Computed values

Q: What does DFT (r2SCAN) give for monoclinic Mo<sub>2</sub>VS<sub>4</sub> (space group C2/m)?
A: The net magnetic moment μ is 0.00 μB per atom.

Task: estimate the DFT (r2SCAN) result for tetragonal NbSn<sub>2</sub>LuO<sub>6</sub> (space group I4/m).
Answer: cell volume per atom 13.7 Å³ per atom

Task: estimate the DFT (r2SCAN) result for TiBaN2 (space group P4/nmm).
Answer: calculated electronic band gap 1.00 eV

Task: estimate the r²SCAN+rVV10 result for beta-strontium cyanamide (space group R-3m).
Answer: calculated electronic band gap 3.46 eV

Q: What does r²SCAN+rVV10 give for Mn5Rh7Sb2 (space group R-3m)?
A: The formation energy per atom is -0.53 eV per atom.

Task: estimate the r²SCANh result for trigonal cadmium metaarsenate (space group P-31m).
Answer: calculated electronic band gap 4.10 eV

Q: What does DD-r²SCANH with spin-orbit coupling give for LiAuF4 (space group P21/c)?
A: The calculated electronic band gap is 6.82 eV.

Q: What does DFT (r2SCAN) give for orthorhombic AuLi<sub>2</sub>P (space group Cmcm)?
A: The calculated electronic band gap is 0.00 eV.

Q: What does PBE0 give for monoclinic ordered K<sub>0.5</sub>Na<sub>0.5</sub>N<sub>3</sub> (space group P2/m)?
A: The formation energy per atom is -0.01 eV per atom.

Q: What does DFT (r2SCAN) give for orthorhombic ScGdS<sub>3</sub> (space group Pnma)?
A: The formation energy per atom is -2.29 eV per atom.

Q: What does DFT (r2SCAN) give for VNb2EuN4 (space group P-3m1)?
A: The formation energy per atom is -1.26 eV per atom.

Task: estimate the DFT (r2SCAN) result for rhombohedral Co<sub>12</sub>CaB<sub>6</sub> (space group R-3m).
Answer: density ρ 7.22 g/cm3, E<sub>hull</sub> (compound itself excluded from the hull) 33 meV per atom, E<sub>coh</sub> 5.24 eV per atom and DOS at E<sub>F</sub> 0.55 per eV per atom